First-principles data

[r2SCAN+rVV10] Ba2NiSb2 (space group Ibam): 5p-projected electron count per Sb site in the occupied bands = 4.5, centroid of the occupied Sb 5p PDOS (EF = 0) = -2.07 eV
[DFT-r2SCAN] Zr2ZnN (space group R-3m): average Bader charge of Zr = 1.56 e, average Bader charge of Zn = -1.17 e, average Bader charge of N = -1.96 e
[DFT-r2SCAN] RuRhPt2 (space group R3m): DOS at the Fermi level (SOC included) = 1.15 per eV per atom, SOC-corrected cohesive energy = 5.42 eV atom⁻¹
[DFT-HSE06] CuCrTiS4 (space group P2/m): calculated energy band gap = 0.5 eV
[r2SCAN+rVV10] Sr2MnNpSe5 (space group Cmc2_1): mean atomic volume = 27 Å³ per atom
[DFT-r2SCAN] Mg5TiPt6 (space group Immm): reflectivity at 450 nm = 57 %, reflectivity at 550 nm = 62 %, reflectivity at 633 nm = 62 %, reflectivity at 650 nm = 63 %
[r2SCAN+U+rVV10] RbTlCo2Br6 (space group C2/c): average QTAIM atomic volume of Rb = 30.2 Å3, average QTAIM atomic volume of Tl = 32.6 Å3, average QTAIM atomic volume of Co = 14.2 Å3, average QTAIM atomic volume of Br = 39.3 Å3
[DFT-r2SCAN] InPO4·H2O (space group P-1): shear elastic modulus = 43.1 GPa, Young modulus = 106 GPa, Poisson's ratio ν = 0.23, mass per unit volume = 4.07 g/cm^3, bulk modulus = 60.2 GPa, universal anisotropy index (5G_V/GR + KV/KR − 6) = 1.2 [lab value: density 4.088 g/cm³ (triclinic, calculated from X-ray cell)]